Calculated properties

According to r²SCAN+U on a learned potential's paths, migration of the Mg interstitial in MgV₂O₄ (I4₁/a) (ion charge: 2, path: the easiest that leads in all three directions) has a migration barrier in all three directions of 0.46 eV.